DFT results

Crystal & Space group & Case & experimental value & Functional & Result \\
\hline
Si5C & P3m1 & at 6 GPa & - & DFT (PBEsol) & lowest ω_opt(Γ) (< 0 if imaginary) 84.93 cm⁻¹ \\
Y2MnRe3Al4C2 & Fmmm & on the lattice of Y2MnFe3Al4C2 & - & DFT (PBEsol) & lowest ω_opt(Γ) (< 0 if imaginary) -34.95 cm⁻¹ \\
CuHg2BS4 & I-4 & +0.75% uniaxial strain along [100] & - & PET-OMat-S (machine-learned potential) & lowest ω_opt(Γ) (< 0 if imaginary) 35.95 cm⁻¹ \\
alpha-PbO2-type TiO2 & - & -1.5% biaxial strain in the (001) plane, other dimensions held & unstrained TiO2 (anatase, I41/amd): refractive index = 2.55 (powder); unstrained TiO2 (rutile, P42/mnm): electronic permittivity = 7.37 (weighted mean over directions) & r2SCAN meta-GGA & lowest ω_opt(Γ) (< 0 if imaginary) 162.8 cm⁻¹; relative permittivity εr (electronic contribution, averaged over directions) 6.695; mean long-wavelength refractive index 2.587 \\